- K2NiF4-type Ca2GeO4, +1% uniaxial strain along [110]: LC-ωPBE theoretical smallest direct gap 11.21 eV